Calculated properties

When Ag at the Σ5(001) twist GB in fcc Rh (substituted for Rh, areal solute concentration 1.38 atoms/nm²) is calculated with r2SCAN, the d_min(Ag-Rh) is 2.78 Å, the Bader-analysis charge state of the silver solute (negative = electrons gained) is 0.07 e and the additional expansion perpendicular to the boundary plane vs. the clean boundary is 0.02 Å.